Simulation summary

Within r2SCAN+rVV10, the band of the symmetric N-C stretch of CH3 bonded to N (3 modes per cell) at the reacting site after the step La-O-H* + Hf(NMe2)4 → La-O-Hf(NMe2)3* + HNMe2 (earlier: LaCp3 binds at O-H and loses Cp as CpH, then H2O replaces the grafted group's Cp with OH, releasing CpH (twice)) on alpha-cristobalite SiO2 (101) surface carrying 4.9 × 10¹⁴ single silanols/cm² (cell covering 1.6 square nanometres) (remark: such values missed their lab check in r2SCAN+rVV10; other bonds also changed, which the equation doesn't show; the product may have lower forms) is found to have an intensity-weighted harmonic frequency ΣI_iω_i/ΣI_i of 959 cm-1 and a harmonic wavenumber after deuteration (H → D) of 833 cm-1.